According to r²SCAN, an O atom (bonded to 1 In, 1 Ga and 1 Zn at 1.83 to 2.19 Å) in amorphous In-Ga-Zn-O (In:Ga:Zn = 1:2:1) (undefected host, quenched structure no. 2) (remark: such values missed their lab check; a learned potential made the glass) has a quadrupole coupling C_Q of ¹⁷O of 3.59 MHz and a field-gradient asymmetry η of 0.58. According to DD-r2SCAN, interstitial C in wurtzite AlN [P63mc] (net spin 0 μB at charge +4 and 1 μB at charge +3) (remark: one charge is never the lowest (negative U); the same atoms are lower as another defect; an unsure charge correction; such values missed their lab check) has a relaxation energy (charge +4, from the geometry of charge +3) of 1.55 eV, a Huang Rhys factor (charge +4, from the geometry of charge +3) of 21, an effective phonon energy (charge +4, along the +4/+3 configuration coordinate) of 71 meV, a relaxation energy (charge +3, from the geometry of charge +4) of 1.34 eV, a Huang Rhys factor (charge +3, from the geometry of charge +4) of 19 and an effective phonon energy (charge +3, along the +4/+3 configuration coordinate) of 67 meV. At the scalar-relativistic LDA level, a free pair of neutral silicon and bromine atoms (lowest electronic state found, head-on collision, vs. center-of-mass energy) (remark: not checked against measurements) shows a distance of closest approach (at 1000 eV) of 0.4998 Å and a distance of closest approach (at 3000 eV) of 0.3277 Å. According to r²SCAN, Cd on Zr's site in monoclinic ZrO2 [P21/c] (charge 0, atom: O with 1 O at 1.48 Å and 3 Zr at 2.23 to 2.29 Å, 4.5 Å from the defect) has a Bader charge of O (ground state) of -0.75 e and a change in the Bader charge of O (from the perfect crystal) of 0.55 e. According to rev-vdW-DF2, surface-bound CH$_{3}$C on the mixed Co/Si-terminated (110) plane of CoSi$_{2}$ (supercell area of 1.21 nm²) (remark: the surface itself rearranges; a forced packing, past saturation) has a work function (10.7 per nm²) of 3.31 eV and a mean Bader charge per adsorbate (10.7 per nm²) of -1.47 e. According to PBE0-D3(BJ), the gas-phase reaction AlMe2(OiPr) + H2O → AlMe(OH)(OiPr) + CH4 (remark: not checked against measurements; the reactants first form a complex; the barrier from the reactants' complex may be much higher) has an activation enthalpy at 298 K (one step, from separated reactants) of -15.4 kJ/mol and an activation entropy at 298 K and 1 bar (one step, from separated reactants) of -155 J/(mol K). At the r2SCAN+rVV10 level, Mg-Zr co-doped wurtzite AlN with 8.33% Mg and 8.33% Zr on the cation sites ((0001) film, equibiaxial strain +2%, one SQS realization, cell contents Al$_{40}$Mg$_{4}$Zr$_{4}$N$_{48}$) shows a mean Bader charge of Al of 2.49 e, a mean Bader charge of Mg of 1.70 e, a mean Bader charge of Zr of 2.31 e and a mean Bader charge of N of -2.41 e. At the PBEsol level, interstitial fluorine at the Σ = 5 (210)[001] symmetrical tilt grain boundary in Al$_{3}$Sc (L12 structure) (one impurity atom per 1.12 nm²) (remark: not checked against measurements) shows a segregation energy from an interstitial site in bulk Al3Sc (negative if bound) (most stable site) of -1.13 eV. At the PBE0-D3(BJ)/SMD//B3LYP-D4 level, aqueous-phase Si–O bond scission in the SiO$_{2}$ model cluster Si(OSiH$_{3}$)(OH)$_{2}$-OSiH$_{3}$ by H2O with the assistance of H$_{2}$PO$_{4}$⁻ (3 additional explicit water molecules, 1 M etchant, associative mechanism) (remark: this method missed its lab check) shows a Gibbs energy barrier at 25 °C (largest rise from the reactants or any minimum reached first) of 60.1 kJ/mol and a log10 of the Eyring rate per bond in s⁻¹ (25 °C, 1 mol/L of etchant) of 2.3. According to r²SCAN, Si3N4 [P63/m] (β-Si3N4-type structure, in shear on (0001) along [-12-10], other stresses relaxed) has a volume change (at 1.4% shear strain) of 0.0 %, a volume change (at 3.5% shear strain) of 0.0 %, a volume change (at 7% shear strain) of -0.2 %, a volume change (at 10.5% shear strain) of -0.4 %, a volume change (at 14% shear strain) of -0.7 % and a volume change (at 17.5% shear strain) of -1.1 %. At the r²SCAN level, the Σ3 (55-7)/(-1-13)[1-10] asymmetric tilt grain boundary in diamond-cubic C (remark: not checked against measurements) shows a work of cleaving the perfect crystal on the boundary's planes of 11.70 J/m². According to transition-state theory on rev-vdW-DF2//r2SCAN+rVV10, the reaction O-[C4H12NSi]* + WCl5 → O-WCl4* + [C4H12NSi]Cl at a full inhibitor layer of bis(dimethylamino)dimethylsilane (bound by SiMe2(NMe2)2 + H* → SiC4H12N* + C2H7N; 2.1 per nm²), less one molecule per cell, on non-crystalline SiO$_{2}$ with 4.1 surface OH groups per square nanometer (1.45 nm² surface unit cell, gas-phase pressure of 10 Pa) (remark: not checked against measurements; one patch of a glass that a learned potential made; the reference layer relaxed to a lower form; the slab has a lower form; with estimated vibrations) has a log10 of the net rate per site in s⁻¹, ignoring competing reactions (250 °C) of -14.2, a log10 of the net rate per site in s⁻¹, ignoring competing reactions (400 °C) of -11.2 and a log10 of the net rate per site in s⁻¹, ignoring competing reactions (550 °C) of -9.3. According to HISS, a near-interface O vacancy with H incorporated in an amorphous Al$_{2}$O$_{3}$/bixbyite In$_{2}$O$_{3}$(001) stack (2.4 Å deep in bixbyite-phase In$_{2}$O$_{3}$, relative to interface 1) (remark: one site in one model; not checked against measurements) has a binding energy (positive if bound) relative to a free H atom (charge +1 before and after) of 3.13 eV and a binding energy (positive if bound) relative to a free H atom (Fermi level at the CBM of bixbyite In2O3) of 2.94 eV. At the harmonic transition-state theory on rev-vdW-DF2 level, the reaction Ru(tmm)(CO)3* → Ru(tmm)(CO)2* + CO* on Ru(0001) precovered with 5.0 O per nm² (1.59 nm² cell, tmm: trimethylenemethane) (remark: this method missed its lab check on clean surfaces' barriers; may be too fast, as any rise to the separated fragments isn't counted) shows a log10 of the forward rate constant in s⁻¹ (200 °C) of 11.7, a log10 of the forward rate constant in s⁻¹ (300 °C) of 11.9, a log10 of the forward rate constant in s⁻¹ (400 °C) of 12.1 and a log10 of the reaction probability per collision from the gas (300 °C, if the layer doesn't block it) of 0.0. According to r2SCAN (VASP), Zn_In at the (111) intrinsic stacking fault in cubic indium monoantimonide (InSb) [F$\bar{4}$3m] (charge state -1) has a Bader charge of Zn (on the site nearest the fault plane) of 0.4 e, a shortest Zn-Sb distance (on the site nearest the fault plane) of 2.670 Å, a displacement of Zn off its site (on the site nearest the fault plane) of 0.01 Å, a Bader charge of Zn (far from the fault) of 0.3 e, a shortest Zn-Sb distance (far from the fault) of 2.664 Å and a displacement of Zn off its site (far from the fault) of 0.01 Å. According to rev-vdW-DF2, the reaction MoH2Cp2(g) + 2 SiH2I2(g) → MoSi2(s) + CpH(g) + 5/2 C2H2(g) + 5/2 H2(g) + 4 I(g) (remark: this method missed its lab check, putting depositions too far uphill) has an electronic reaction energy of 10.83 eV, a reaction free energy with each gas at 1 bar (200 °C) of 6.42 eV, a reaction free energy with each gas at 1 bar (300 °C) of 5.54 eV and a reaction free energy with each gas at 1 bar (400 °C) of 4.67 eV.